DFT results

Crystal, System, Functional, Result
[Ir(NH₃)(OH)(H₂O)₄]²⁺(aq), "octahedrally coordinated, singlet spin state", ωB97M-V/SMD//B3LYP-D4 with no outer waters, Wiberg bond order of the Ir–NH3 bond 0.53; Ir–OH Wiberg bond index 0.58; lowest Ir–OH2 Wiberg bond index 0.28; maximum Ir–OH₂ Wiberg bond index 0.38
Ir(NH₃)₂(H₂O)₄³⁺ (aq), "octahedrally coordinated, singlet spin state", ωB97M-V/SMD//B3LYP-D4 with no outer waters, Wiberg bond order of the Ir–NH3 bond 0.54; lowest Ir–OH2 Wiberg bond index 0.31; maximum Ir–OH₂ Wiberg bond index 0.38